First-principles data

With the study of adsorption in HSE06+D4 (starting from r2SCAN's structures), we obtain for a (101)-oriented surface of zircon-type NbBO4 (slab: large) a NH3 adsorption energy (HSE06+D4) of -1.04 eV.